First-principles data

formula & symmetry & case & functional & remark & result \\
\hline
YSc₃O₆ & Ia3̄ & - & r²SCAN (on a learned potential's structures, which DFT didn't relax again where its forces were small, with any size correction from that potential's own relaxations) & - & migration energy Em of Cu_i along the easiest route 0.75 eV \\
K₃Bi₃SnS₈ & R3̄m & - & r²SCAN+rVV10 & - & ρ_calc 4.45 g/cc; ΔE vs. competing phases 12 meV atom⁻¹; E_coh 3.42 eV per atom \\
TaNbS4 & Pm & - & r²SCAN+rVV10 & - & ρ_calc 5.65 g/cc; ΔE vs. competing phases -4 meV atom⁻¹ \\
Sn₇Te₈ (001) surface & P4/mmm & - & r²SCAN+rVV10 & - & work function 5.08 eV \\
LiCuCdGeS4 & I-4 & - & HSEsol & - & V/N 20.2 A^3/atom \\
Ba₂CdTe₃ & Pnma & - & r²SCAN+rVV10 & - & magnetization M 0.00 μ_B/atom \\
Co₃Al₂O₈ & R3̄m & - & r2SCAN & - & V/N 9.2 A^3/atom \\
C49 HfGe₂ & - & - & linear response in r²SCAN & - & electron-phonon mass enhancement parameter λ at the r2SCAN level 0.33 \\
RuOs & P6̄m2 & face: (0 0 1) & r2SCAN & - & contribution of {0001} to the surface area of the equilibrium crystal shape (ECS) 17 % \\
Ti₃CuO & Cmcm & - & r2SCAN & - & K0 172 GPa \\
LiInHfZrS₆ (001) surface & C2 & - & r²SCAN+rVV10 & may be polar & E_surf 0.45 J m-2 \\
chalcopyrite CdSiAs2 & I-42d & (102) surface & r²SCAN+rVV10 & - & E_surf 0.79 J m-2 \\
RbLa3Te4 & P63/mmc & - & r²SCAN+rVV10 & - & magnetization M 0.00 μ_B/atom \\
MoSeCl & P1̄ & - & r²SCAN+rVV10 & - & calculated bandgap 0.83 eV \\
MgGa₂GeN₄ (230) surface & Pmn2₁ & - & r2SCAN & - & E_surf 1.84 J m-2 \\
NaGdPd₁₄S₁₆ (101) surface & C2 & - & r2SCAN & - & E_surf 0.94 J m-2 \\
Cs2S2 & Immm & - & r²SCAN+rVV10 & - & formation energy per atom -1.15 eV per atom \\
Zr₇ReN₈ & Fm3̄m & - & PBEsol & - & ρ_calc 8.47 g/cc; ΔE vs. competing phases 95 meV atom⁻¹; N(EF) 0.29 per eV per atom \\
Hf₁₂HgTl₂Pb₄B₆Bi₃ & Pmm2 & - & r²SCAN+rVV10 & - & formation energy per atom -0.50 eV per atom \\
Sc₂TiAl₆ & I4₁/amd & - & r2SCAN & - & shear elastic modulus 87 GPa; Young modulus 203 GPa \\
Dy3CdO2(BH4)2Br4F & P3 & - & r²SCAN+rVV10 & - & ρ_calc 5.46 g/cc \\
Cd₅Te₄S & R3m & neutral cadmium vacancy, Cd-rich regime & r²SCAN+rVV10 & - & formation enthalpy 2.42 eV \\
BeAlCrO₄ (101) surface & P4₁22 & - & r2SCAN & may be polar & E_surf 2.10 J m-2 \\
LiAgSiS₃ & P2₁/c & phosphorus-on-sulfur substitution & the study of a defect (r²SCAN+rVV10, against HSE06's band edges, with one trapped carrier's self-interaction removed) & - & acceptor-related emission peak energy 2.15 eV; defect formation energy for a midgap Fermi level, minimized over the allowed atomic chemical potentials 1.04 eV \\